With GGA-PBEsol, we obtain for Ga4RuCo3 in I4/mmm, no. 139 a volume of 12.0 Å³/atom.
With r²SCAN, we obtain for copper antimony ditelluride (CuSbTe2) in Pnma, no. 62 (temperature: 600, carriers: holes, doping: 19) a mobility of holes at 600 K by AMSET along the second-best axis of 11 cm²/(V s), a share of polar phonons in the pure crystal's scattering of holes at 600 K of 93 %, a rate at which polar phonons scatter holes in the pure crystal at 600 K of 109.4 per ps, a mobility with 10¹⁹ holes per cm³ at 600 K by AMSET of 12 cm²/(V s), a conductivity with 10¹⁹ holes per cm³ at 600 K by AMSET of 31 S/cm and a peak power factor with holes at 600 K by AMSET along the best axis of 34.5 μW/(cm K²).
With HSEsol, we obtain for Cu2CdTiSe4 in Pmn21 a volume of 22.8 Å³/atom.
With r2SCAN+rVV10, we obtain for Ti3Ge in Pm-3m a density of 5.67 g/cm³, an energy above competing phases of 87 meV/atom, a cohesive energy of 5.13 eV/atom and a states at Fermi level of 0.83 per eV per atom.
In the lab, TlTi2C (P63/mmc) shows a density of 8.63 g/cm³ (theoretical density from lattice parameters). Calculations on TlTi2C in R-3m, no. 166 with r²SCAN yield a density of 8.49 g/cm³, an energy above competing phases of 21 meV/atom, a cohesive energy of 5.43 eV/atom and a states at Fermi level of 0.35 per eV per atom.
With HSEsol, we obtain for HgBiCsS3 in Cmcm, no. 63 a calculated least direct gap of 1.99 eV, a calculated band gap with spin-orbit coupling of 1.14 eV, a density of 6.14 g/cm³ and an energy above competing phases of 30 meV/atom.
Calculations on Ca2Al3Hf18N23 in R3m (wavelength: 800, thickness: 10) with r²SCAN yield a contrast of the reflectance between polarisations at 800 nm of 0 points.
Calculations on Mo2W2V in C2/m, no. 12 with r²SCAN yield a formation energy of -0.08 eV/atom.
With PBEsol, with the gap widened to HSE06's, we obtain for boron monoarsenide (BAs) in P4_2/mnm, no. 136 (carriers: holes) an electronic permittivity with the gap widened to HSE06's of 8.5 and a static permittivity with the gap widened to HSE06's of 8.6.
With r²SCAN, we obtain for ReZr8 in R-3, no. 148 a bulk modulus of 94 GPa.
With r²SCAN, we obtain for Sc4MgB4ON2 in P-3m1 a net magnetic moment of 0.00 μB/atom.
With Boltzmann equation in r2SCAN, we obtain for wurtzite GeSi (temperature: 300) a mean lattice thermal conductivity in r2SCAN at 300 K of 111.8 W/(m K), a lattice thermal conductivity in its worst direction at 300 K by the Boltzmann equation in r2SCAN of 98.48 W/(m K), a ratio of the best direction's lattice thermal conductivity to the worst's at 300 K by the Boltzmann equation in r2SCAN of 1.20, a mean width of the phonons, as a share of their frequency, at 300 K by the Boltzmann equation in r2SCAN of 0.15 % and a share of the lattice thermal conductivity that is tunnelling between modes at 300 K by the Boltzmann equation in r2SCAN of 0.03 %.
With r²SCAN, we obtain for Ti3Pt3GaGeSi in Cm a logarithmic mean energy of the phonons that couple of 19.5 meV and a product of λ and the phonons' mean square energy in r2SCAN of 184 meV².
Calculations on WMgYLiN4 in P2_1/c, no. 14 with r2SCAN, of the electrons alone, at long wavelengths yield a birefringence of 0.090 and a refractive index of 2.282.
Calculations on SbSiTe3 in P-31m, no. 162 with HSE06+D3 yield a net magnetic moment of 0.00 μB/atom.
Calculations on Tm2CuS2O14Te2 in P-1, no. 2 with r2SCAN+U (remark: 4f moments left out) yield a net magnetic moment of 0.00 μB/atom.